DFT results

With r²SCAN+rVV10, we obtain for the monoclinic MoO2(010)/LaPt2(111) interface a work of separation (WoS) of 3.02 J m-2, a closest atomic contact across the interface of 2.24 Å and a contact potential V_c of 2.74 eV.
Calculations on the Mo5Si3(100)/rock-salt NbN(100) interface with r²SCAN+rVV10 yield a work of separation (WoS) of 2.97 J m-2, a closest atomic contact across the interface of 2.15 Å and a contact potential V_c of 1.15 eV.
With r²SCAN+rVV10, we obtain for the Bi2MgO6(110)/tetragonal BaTiO3(110) interface a work of separation (WoS) of 1.51 J m-2, a closest atomic contact across the interface of 2.10 Å and an interface dipole potential of 1.49 eV.
With r²SCAN+rVV10, we obtain for the AuSn(10-11)/YNiBi(110) interface a closest atomic contact across the interface of 2.53 Å and an interface dipole potential of 0.92 eV.
Calculations on TiGe2 on AlGaN2(0001) with r2SCAN meta-GGA yield a γ_int of 1.31 J m-2.
With r²SCAN+rVV10 with HSE06 band edges, we obtain for Pd(001) on In2O3(110) (bixbyite structure) a Φ_Bn of 0.27 eV.
Calculations on the LaYO3(001)/FeSi(110) interface with r²SCAN+rVV10 yield a work of separation (WoS) of 2.01 J m-2, a closest atomic contact across the interface of 1.68 Å and an interface dipole potential of -3.58 eV.
With r2SCAN meta-GGA, we obtain for amorphous Si0.8P0.2O2.1 on GaAs (remark: a learned potential made the glass; this method failed its lab check) a density ρ of the insulating film of 2.182 g cm⁻³ and an ε_inf (insulator) of 2.102.
With r²SCAN+rVV10, we obtain for Pm-3m FeRh(110) on R-3m CdCN2(01-12) a closest atomic contact across the interface of 2.04 Å and an interface dipole potential of 1.25 eV.
With r2SCAN meta-GGA, we obtain for the crystalline NbW/a-Al2O3 interface, with 4.5 interfacial O atoms per nm² (remark: a learned potential made the glass) a Φ_m,vac (separated metal slab) of 4.854 eV and a rigid work of separation of 1.697 J m-2.
Calculations on the ScSb(100)/MgSc2S4(110) interface with r²SCAN+rVV10 yield a closest atomic contact across the interface of 2.45 Å and an interface dipole potential of -0.08 eV.
Calculations on I-42d CdSnP2(110) on F-43m BeTe(110) with HSE06 hybrid DFT (remark: not checked against measurements) yield a valence band step from the substrate to the film of -0.19 eV and a conduction band step from the substrate to the film of -1.36 eV.